formula, symmetry, method, undoped Seebeck coefficient with scattering by density of states (900 K) [μV/K]
SrCa2As2, P-3m1, r²SCAN with spin–orbit coupling, -421